## Os2AlSi (Fm-3m), interstitial H
DFT (r2SCAN) results
binding energy (BE) of one additional H atom: -1.07 eV
ΔV on adding one H atom: 4.0 Å3
H-induced change in net cell magnetic moment (one atom added): 0.00 μ_B

## MnP-type PtGe (Pnma), interstitial H
DFT (r2SCAN) results
remark: in a cell of 16 atoms
binding energy (BE) of one additional H atom: -1.17 eV
ΔV on adding one H atom: 9.1 Å3

## AlTaO4 (P2/c), interstitial H
DFT (r2SCAN) results
binding energy (BE) of one additional H atom: -1.52 eV
ΔV on adding one H atom: 3.6 Å3
H-induced change in net cell magnetic moment (one atom added): 1 μ_B

## Li2La2Ge3 (Cmcm), interstitial H
DFT (r2SCAN) results
binding energy (BE) of one additional H atom: -0.14 eV
ΔV on adding one H atom: 4.8 Å3
H-induced change in net cell magnetic moment (one atom added): 0.00 μ_B